Computed values

## a 3-layer stack of WS2 in AbA BcB CaC stacking, sites lettered from the bottom, anions in capitals
rev-vdW-DF2 results
remark: not checked against measurements
VB edge position relative to E_vac on the upper side: -5.485 eV
CB edge position vs. top vacuum level: -4.275 eV

## 5-layer stack of WSe2 in AbA BaB CbC BaB AbA stacking, stacking sequence read from the bottom up, capital letters denote anions
r2SCAN+rVV10 results
remark: not checked against measurements
absolute Γ-point VBM position (referenced to the vacuum above): -5.084 eV
contribution of layer 1 from the bottom to the valence band maximum: 6 %
contribution of layer 2 from the bottom to the valence band maximum: 27 %
contribution of layer 3 from the bottom to the valence band maximum: 33 %
contribution of layer 4 from the bottom to the valence band maximum: 27 %
contribution of layer 5 from the bottom to the valence band maximum: 6 %

## 5-layer stack of MoS2 in AbA CaC AbA BcB CaC stacking, stacking sequence read from the bottom up, capital letters denote anions
rev-vdW-DF2 results
remark: not checked against measurements
VB edge position relative to E_vac on the upper side: -5.622 eV
CB edge position vs. top vacuum level: -4.706 eV

## 4-layer stack of BN in Ab Bc Ca Bc stacking, stacking sequence read from the bottom up, capital letters denote anions
DFT-LDA results
remark: not checked against measurements
VB edge position relative to E_vac on the upper side: -5.989 eV
CB edge position vs. top vacuum level: -1.964 eV

## a 4-layer stack of InSe in AbbA CaaC AbbA BccB stacking, sites lettered from the bottom, anions in capitals
HSE06 on r2SCAN+rVV10 geometries results
remark: not checked against measurements
valence band edge vs. the vacuum level above the top surface (at 0.11 of the way along Γ→K): -5.925 eV
contribution of layer 1 from the bottom to the valence band maximum: 14 %
contribution of layer 2 from the bottom to the valence band maximum: 36 %
contribution of layer 3 from the bottom to the valence band maximum: 35 %
contribution of layer 4 from the bottom to the valence band maximum: 14 %
CBM energy at the Γ point referenced to the top-surface vacuum level: -4.416 eV

## 4-layer MoSe₂ slab with the stacking sequence AbA BcB CbC AcA, stacking sequence read from the bottom up, capital letters denote anions
HSE06 on r2SCAN+rVV10 geometries results
remark: not checked against measurements
absolute Γ-point VBM position (referenced to the vacuum above): -5.409 eV
contribution of layer 1 from the bottom to the valence band maximum: 9 %
contribution of layer 2 from the bottom to the valence band maximum: 41 %
contribution of layer 3 from the bottom to the valence band maximum: 41 %
contribution of layer 4 from the bottom to the valence band maximum: 9 %
conduction band edge E_c at 0.56 of the Γ–K distance from the zone center, relative to the vacuum level on the upper side: -3.866 eV

## stack of α-In2Se3-type In2S3 (fourfold side down), α-In2Se3-type In2S3 (fourfold side up) and α-In2Se3-type In2S3 (fourfold side down) (bottom to top) in AbBcA BcAaB AbBcA stacking, stacking sequence read from the bottom up, capital letters denote anions
HSE06 on r2SCAN+rVV10 geometries results
remark: not checked against measurements
valence band edge vs. the vacuum level above the top surface (at 0.39 of the way along Γ→K): -7.659 eV
contribution of layer 1 from the bottom to the valence band maximum: 50 %
contribution of layer 2 from the bottom to the valence band maximum: 50 %
contribution of layer 3 from the bottom to the valence band maximum: 0.00 %
CBM energy at the Γ point referenced to the top-surface vacuum level: -5.896 eV
contribution of layer 1 from the bottom to the conduction band minimum: 10 %

## stack of α-In2Se3 (fourfold side down), α-In2Se3 (fourfold side up) and α-In2Se3 (fourfold side down) (bottom to top) in AbBcA BaCcB CaAbC stacking, stacking sequence read from the bottom up, capital letters denote anions
HSE06 on r2SCAN+rVV10 geometries results
remark: not checked against measurements
VBM with respect to the top-side vacuum level (at 0.30 of the way from Γ to M): -6.896 eV
contribution of layer 1 from the bottom to the valence band maximum: 54 %
contribution of layer 2 from the bottom to the valence band maximum: 46 %
contribution of layer 3 from the bottom to the valence band maximum: 0.00 %
CBM energy at the Γ point referenced to the top-surface vacuum level: -5.700 eV
contribution of layer 1 from the bottom to the conduction band minimum: 12 %